Compound; Symmetry; Method; Lattice constant a [Å]; Lattice constant b [Å]; Lattice constant c [Å]; Density [g/cm³]; Mean distance to the nearest neighbour [Å]; Β of the conventional cell [°]
MnSb4; C2/m, monoclinic; DFT (PBE); 12.07; 4.200; 5.788; 6.516; 2.642; 109.7